DFT results

Ca3LaSi8 in P-4m2 was studied in r2SCAN, where its bulk modulus equals 70 GPa.
Sr2MgAg7 in P-4m2 was studied in r2SCAN, where its bulk modulus equals 53 GPa.
Within r2SCAN, Pd2AuZn5 in I4/mmm is found to have a bulk modulus of 131 GPa.
Within r2SCAN+rVV10, ThSbSe in P4/nmm is found to have a bulk modulus of 87 GPa.
Within r2SCAN, Pd7AuTe2 in I4/mmm is found to have a bulk modulus of 136 GPa.
Within r2SCAN, SrCaZn2Ga2 in P-3m1 is found to have a bulk modulus of 49 GPa.
Within r2SCAN+rVV10, Sr5Sn2P6 in Pbam is found to have a bulk modulus of 50 GPa.
La3Pt2Zn4 in C2/m was studied in r2SCAN, where its bulk modulus equals 74 GPa.
Within r2SCAN, ScZrFeSi2 in C2/m is found to have a bulk modulus of 127 GPa.
C12H8O2N4 in C2/m was studied in r2SCAN+rVV10, where its bulk modulus equals 17 GPa.
Within r2SCAN, CeIrAl4Si2 in P4/mmm is found to have a bulk modulus of 108 GPa.
Sc5Sn in Cmmm was studied in r2SCAN, where its bulk modulus equals 65 GPa.
Ga3Al8 in C2/m was studied in r2SCAN, where its bulk modulus equals 82 GPa.
NaC3O3 in Fddd was studied in r2SCAN, where its bulk modulus equals 29 GPa.
RhTi2Se4 in C2/m was studied in r2SCAN, where its bulk modulus equals 91 GPa.
UO2F2 in R-3m was studied in r2SCAN+rVV10, where its bulk modulus equals 43 GPa.
Within r2SCAN, Ba7PdAu4 in Cm is found to have a bulk modulus of 23 GPa.
Within r2SCAN+rVV10, Ta2CSe2 in P-3m1 is found to have a bulk modulus of 73 GPa.
Within r2SCAN, La5TaN6 in C2/m is found to have a bulk modulus of 147 GPa.
PbBi4Te7 in P-3m1 was studied in r2SCAN+rVV10, where its bulk modulus equals 31 GPa.
Within r2SCAN, Cu2ZnSiTe2Se2 in C2 is found to have a bulk modulus of 63 GPa.
Y2MgC in P63/mmc was studied in r2SCAN, where its bulk modulus equals 54 GPa.
YRhAu2 in I4/mmm was studied in r2SCAN, where its bulk modulus equals 141 GPa.
Within r2SCAN, CaCoNiAs2 in I-4m2 is found to have a bulk modulus of 87 GPa.